{"compound": "NiAl", "space_group": "Pm-3m, #221", "system": "Ag impurity, chemical potentials bounded by the elemental phases or spontaneous vacancy formation, competing compounds not considered", "method": "optB86b-vdW on r²SCAN geometries", "remark": "the same calculation in r2SCAN missed its lab check", "Q (V_Al mechanism, equilibrium, Ni-rich, from the most stable site) [eV]": 2.73, "Q (V_Al mechanism, equilibrium, Al-rich, from the most stable site) [eV]": 4.62}